{"compound": "HCOO adsorbed on Rh(111) precovered with 2.5 Me-amd per nm²", "system": "1.57 nm² cell, Me-amd: N,N'-dimethylacetamidinate", "method": "optB88-vdW//rev-vdW-DF2", "remark": "the same calculation in rev-vdW-DF2 missed its lab check on clean surfaces; the clean surface's cell may differ in width", "adsorption energy relative to that on the clean surface (positive = destabilized) [eV]": -0.16}
{"compound": "reaction Ir(hfac)(CO)2(g) + 1/2 SiH4(g) → Ir(s) + 1/2 SiH3OC(CF3)(CHC(CF3)(O))(g) + 1/2 Hhfac(g) + 2 CO(g)", "system": "Hhfac: hexafluoroacetylacetone (enol), hfac: hexafluoroacetylacetonate", "method": "CCSD(T) with measured sublimation enthalpies", "298 K reaction enthalpy [eV]": 0.60}
{"compound": "P42/nmc tetragonal HfO2 containing 6.25% yttrium and 6.25% vanadium on the metal sites", "system": "zero stress, one Hf28Y2V2O64 special quasirandom structure (SQS)", "method": "r2SCAN+rVV10", "remark": "the tetragonal cell is distorted, and is tetragonal only on average", "ECN of O": 3.0, "average first-shell bond length of O [Å]": 2.086}
{"compound": "Sn4 supported on trimethylsilylated α-cristobalite SiO2(101) with OSiMe3 and OH surface densities of 2.4 and 2.4 nm⁻², respectively", "system": "unreacted with the surface", "method": "rev-vdW-DF2", "remark": "the same calculation in r2SCAN+rVV10 missed its lab check; may include a change of the surface itself", "energy difference between heaped or upright and flat-lying structures (former minus latter) [eV]": -0.06}
{"compound": "amorphous indium gallium zinc oxide with an atomic ratio of In:Ga:Zn = 10:1:1", "system": "O atom (bonded to 3 In; 2.60 Å from the defect) at interstitial H (charge +1; as a hydroxyl; nearest metals In at 2.7 Å, In at 2.7 Å, In at 2.7 Å, In at 3.2 Å and In at 3.2 Å)", "method": "HSE06 on r2SCAN geometries", "remark": "such values missed their lab check; a learned potential made the glass; the structure isn't a minimum in HSE06; the sign means little, as η is near 1", "C_Q (e²qQ/h) of ¹⁷O [MHz]": 4.48}
{"compound": "amorphous indium gallium zinc oxide with an atomic ratio of In:Ga:Zn = 4:1:1", "system": "O atom (bonded to 2 In and 1 Ga; to 3 In and 1 Ga without the defect; 2.66 Å from the defect) at an O vacancy with one H 3.6 Å away (charge -1; as H on metal; the missing O was bonded to 2 In, 1 Ga and 1 Zn; the metals nearest to the vacant site are Zn at 1.8 Å, In at 1.8 Å, Zn at 2.5 Å, In at 2.7 Å and In at 3.5 Å)", "method": "r2SCAN", "remark": "such values missed their lab check; a learned potential made the glass; it may ionize in a larger cell; metals trap two of the electrons, and in HSE06 such forms are almost never as stable as charge +1", "C_Q (e²qQ/h) of ¹⁷O [MHz]": 3.66, "asymmetry parameter η of the electric field gradient tensor": 0.29}
{"compound": "Ru(0001), with a quarter layer of O in hcp hollows (2×2)", "system": "band of the umbrella of CH3 bonded to Al and Ru (one mode per cell) at the reacting site after the step AlMe3 → AlMe2* + Me*, 1.0 nm² supercell", "method": "PBEsol", "remark": "such values missed their lab check in r2SCAN+rVV10; the product may have lower forms", "harmonic normal-mode frequency [cm⁻¹]": 1145}
{"compound": "BaZrO3 (perovskite, 8 f.u.) with 1 Bi-for-Ba and 1 Na-for-Ba substitutions", "system": "most stable configuration found, fully relaxed, Pm symmetry, pseudocubic a ≤ b ≤ c, clamped single-domain values at 0 K", "method": "LDA", "remark": "the same calculation in r2SCAN+rVV10 missed its lab check; the cell is polar, so this may be a frozen ferroelectric's response", "directionally averaged static relative permittivity εr": 44.6, "zero-frequency relative permittivity along a": 40.5, "total (electronic + ionic) dielectric constant along b": 47.9, "total (ionic + electronic) dielectric constant in the c direction": 45.3}
{"compound": "tetragonal HfSiO4", "space_group": "I41/amd", "system": "Hf-site Sb (Sb_Hf), total spin moment of 0 μB in the -3 charge state and 1 μB in the -4 charge state", "method": "DD-r2SCAN", "remark": "one charge is never the lowest (negative U); such values missed their lab check", "0 K emission peak width (FWHM) for capture of a VBM hole by the -4 charge state [eV]": 0.58}
{"compound": "the reaction Al(CH3)2Cl* → Al(CH3)Cl* + CH3* on Al/Ni-terminated NiAl(110) precovered with 3.7 (Cp) per nm²", "system": "1.64 nm² cell", "method": "harmonic transition-state theory on RPBE//rev-vdW-DF2", "remark": "may be too fast, as any rise to the separated fragments isn't counted", "log10 of the forward rate constant in s⁻¹ at 200 °C": -6.5, "log10 of the forward rate constant in s⁻¹ at 300 °C": -3.5, "log10 of the forward rate constant in s⁻¹ at 400 °C": -1.4, "common logarithm of the reaction probability per surface collision from the gas phase at 300 °C, layer blocking not included": -22.1}
{"compound": "4H-SiC", "space_group": "P63mc", "system": "vacancy–Ge defect pair (V_Si–Ge_Si), both defect sites at hexagonal (h) Si positions, net magnetization 3 μB in charge state -1 and 2 μB in charge state -2, with charge state -2 in a metastable structure", "method": "HISS", "remark": "the spin is unsure; the pair isn't bound at some charges; from an extrapolated curve; such barriers missed their lab check, and real ones can be far lower", "height of the crossing point above the initial-state minimum in the configuration coordinate diagram, electron capture at q = -1 [eV]": 0.10}
{"compound": "cubic GaP", "system": "P antisite on the Ga site (P_Ga), total spin moment of 1 μB in the +1 charge state and 0 μB in the 0 charge state", "method": "HISS", "mass-weighted displacement ΔQ between charge states +1 and 0 [amu^½ Å]": 6.64, "maximum ionic displacement between the +1 and 0 charge states [Å]": 1.07}
{"compound": "amorphous In-Ga-O with In:Ga = 1:5", "system": "H atom (neighbours Ga at 1.58 Å (which has 4 O); nearest O at 2.60 and 2.62 Å) at an O vacancy with one H 2.1 Å away (charge 0; as H on metal; the missing O was bonded to 3 Ga; the metals nearest to the vacant site are Ga at 1.7 Å, Ga at 2.2 Å, Ga at 2.4 Å, Ga at 3.2 Å and Ga at 3.4 Å)", "method": "LAK on r2SCAN geometries", "remark": "a learned potential made the glass; this form is never the stable one in HSE06", "integrated s spin density within the atom's PAW sphere [electrons]": 0.011}
{"compound": "Au on Cu's site in amorphous Cu50Zr50", "system": "mean over sites", "method": "PBEsol on r2SCAN geometries", "remark": "the same calculation in r2SCAN missed its lab check; a learned potential made the glass; some hops end in hardly any well; sites were chosen for an easy hop of the host's atom", "vacancy-mechanism activation energy referenced to Cu self-diffusion, ΔEm − Eb with Eb positive for attraction [eV]": -0.19}
{"compound": "amorphous In-Ga oxide (In:Ga = 3:1)", "system": "O atom (bonded to 4 In at 2.14 to 2.24 Å), defect-free, quenched sample 7", "method": "r2SCAN", "remark": "such values missed their lab check; a learned potential made the glass; the sign means little, as η is near 1", "C_Q (e²qQ/h) of ¹⁷O [MHz]": -1.87, "asymmetry parameter η of the electric field gradient tensor": 0.90}
{"compound": "GaSb (F-43m) with Te on 6.25% of the Sb sites (1.1×10²¹ cm⁻³)", "system": "periodic array of neutral dopants, at the undoped r2SCAN+rVV10 lattice, no spin-orbit coupling", "method": "HSE06 on r2SCAN geometries", "remark": "not checked against measurements; the sampled k-points may miss some valleys", "electron Fermi energy (EF − Ec) with the donors replaced by host atoms and their electrons compensated by jellium [eV]": 0.612}